Calculated properties

rev-vdW-DF2 gives the band of the Si-O stretch of OH bonded to Si (mixed with the bend of OH bonded to Si; motion of the slab's own bonds; 5 modes per cell) at the reacting site before the step O-H* + Hf(NEt2)4 → O-Hf(NEt2)3* + HNEt2 on (101)-oriented alpha-cristobalite SiO2 with 4.9 Q3 Si-OH surface sites per nm² (slab model with a cell area of 1.6 nm²) (remark: not checked against measurements) an infrared intensity I⊥ (per cell, field perpendicular to the surface plane) of 320 km/mol.